Computed values

AlRu in Pm-3m, No. 221, isolated [111] nanowire with a diameter of 0.44 nm, made, wire stoichiometry Al3Ru3, 6 atoms in the 1D unit cell | PBEsol on rescaled r²SCAN geometries (remark: this method missed its lab check on elements' work functions) | work function: 4.56 eV